Task: estimate the r²SCAN+rVV10 result for the etch step (*O)3SiF + CF4(g) → (*O)2SiF2 + *OCF3 (CF4 breaking the Si-O back bond) on amorphous SiO2 surface bearing 4.1 OH per square nanometer (Si site with initial bond lengths Si-F 1.58 Å and Si-O 1.60, 1.61, 1.63 Å, breaking the 1.63 Å bond, 1.45 nm² cell) (remark: one patch of a glass that a learned potential made; one site of one small amorphous model; the reference surface relaxed to a lower form; the surface is metastable, as it has a lower form).
Answer: length of the new Si-F bond in the product 1.58 Å and length of the new O-C bond in the product 1.34 Å